{"formula": "(100)-oriented RuIr5 surface", "sg": "No. 65", "case": "5.7 Å thick", "xc": "rMS-RPBEl", "remark": "doubtful: it includes the strain energy of another functional's geometry", "surface formation energy [J/m2]": 3.29}
{"formula": "haradaite (SrVSi2O7)", "case": "N on the O site (site 4 of 4), sublattice concentration 1/28", "xc": "vdW-DF2", "cell spin magnetic moment [μ_B]": 3.001, "largest single-site spin moment (m_max) [μ_B]": 0.955}
{"formula": "Sc9In3N2", "sg": "No. 164", "case": "Zn on the In site (site 2 of 2), sublattice concentration 1/6", "xc": "PET-OMat-S (machine-learned potential)", "substitution energy E_sub [eV]": 0.69}
{"formula": "GaAl3As3Sb", "sg": "P3m1", "xc": "MACE-MPA-0 (machine-learned potential)", "formation energy from the elements [eV atom⁻¹]": -0.35}
{"formula": "La2PtAl3", "sg": "R-3m", "case": "Sn substituting for Al, 1 in 12", "xc": "HSE06", "near-Fermi-level density of states (DOS, window half-width ≈ 0.4 eV) [states/eV per atom]": 0.472}
{"formula": "W2Cr", "sg": "Cmcm", "case": "(001) surface, 4.3 Å film", "xc": "r²SCAN", "mean NN distance [angstrom]": 2.501, "separation of the film's two opposite outermost atomic planes [angstrom]": 2.085, "separation of the closest pair of atoms [angstrom]": 2.461}
{"formula": "InS", "sg": "No. 58", "xc": "revM06", "calculated largest gap near EF [eV]": 3.927, "calculated occupied-unoccupied gap [eV]": 3.927, "lab value": "band gap = 1.9 eV (orthorhombic)"}
{"formula": "Hf2NiC", "sg": "Cmcm", "case": "(001) surface, 8.4 Å film", "xc": "HSE06", "vacuum work function [eV]": 3.60}
{"formula": "MnPt12In3", "sg": "No. 123", "xc": "r²SCAN", "near-Fermi-level density of states (DOS, window half-width ≈ 0.4 eV) [states/eV per atom]": 0.652, "spin polarization P close to the Fermi level [%]": 9.54, "largest single-site spin moment (m_max) [μ_B]": 3.995}
{"formula": "Na2AgPO4", "sg": "No. 121", "xc": "r²SCAN", "lattice parameter along the a axis [angstrom]": 4.867, "c-axis lattice parameter [angstrom]": 9.143, "density ρ [g/cc]": 3.816, "mean NN distance [angstrom]": 1.826, "separation of the closest pair of atoms [angstrom]": 1.546}
{"formula": "Sr2H3B5O11", "sg": "C2", "case": "neutral B vacancy (site 1 of 3), 42-atom cell", "xc": "HSE06", "average outward displacement of the defect's nearest neighbors [angstrom]": 0.217, "largest host-atom relaxation distance [angstrom]": 0.282}
{"formula": "TiV7", "sg": "No. 166", "xc": "LDA", "near-Fermi-level density of states (DOS, window half-width ≈ 0.4 eV) [states/eV per atom]": 1.672}
{"formula": "BaY2O4", "sg": "Cmcm", "case": "neutral Y vacancy, 28-atom cell", "xc": "sX-LDA", "remark": "doubtful", "calculated largest gap near EF [eV]": 1.772}
{"formula": "Rb2CaZn2SeS3", "sg": "Cm", "xc": "r²SCAN", "remark": "doubtful", "hole eff. mass (directional harmonic avg.) [m0]": 0.769}
{"formula": "MoN", "sg": "No. 194", "case": "O on the N site, 25% O substitution", "xc": "MS2", "near-Fermi-level density of states (DOS, window half-width ≈ 0.4 eV) [states/eV per atom]": 0.551}
{"formula": "Hf8FeCoZn2", "sg": "No. 139", "xc": "HSE06", "calculated E_gap [eV]": 0.00}
{"formula": "Au8InSn2", "sg": "C2/m", "case": "(100) surface, 22.1 Å film", "xc": "r²SCAN", "calculated E_gap [eV]": 0.00}
{"formula": "Ba3Mn2CoO9", "sg": "No. 160", "case": "neutral vacancy on the Ba sublattice (site 2 of 3), 30-atom simulation cell, with respect to the elemental phases", "xc": "MS-B86bl", "remark": "doubtful: it includes the strain energy of another functional's geometry", "formation energy E_f [eV]": 7.80}
{"formula": "Cu2SnS2Se", "sg": "No. 8", "case": "neutral vacancy on the Sn sublattice, 36-atom simulation cell, with respect to the elemental phases", "xc": "r²SCAN", "formation energy E_f [eV]": 1.90}
{"formula": "InGa3PAs3", "sg": "No. 160", "case": "neutral As-on-P antisite, cell size N_atoms = 32", "xc": "DD-RSH-CAM", "calculated largest gap near EF [eV]": 0.889, "calculated occupied-unoccupied gap [eV]": 0.889}
{"formula": "InBi2Te4", "sg": "No. 166", "case": "2D sheet, 1L", "xc": "HSE06+D3(BJ)", "near-Fermi-level density of states (DOS, window half-width ≈ 0.2 eV) [states/eV per atom]": 0.424}
{"formula": "(100)-oriented InAl2As3 surface", "sg": "No. 31", "case": "12.3 Å thick", "xc": "HSE06", "surface formation energy [J/m2]": 0.68}
{"formula": "Cs2ZnSnSe4", "sg": "I-42m", "xc": "PET-OMat-S (machine-learned potential)", "formation energy from the elements [eV atom⁻¹]": -0.84}
{"formula": "ScFeAl5", "sg": "No. 123", "case": "Mo on the Fe site, sublattice concentration 1/4", "xc": "PET-OMat-S (machine-learned potential)", "substitution energy E_sub [eV]": 1.72}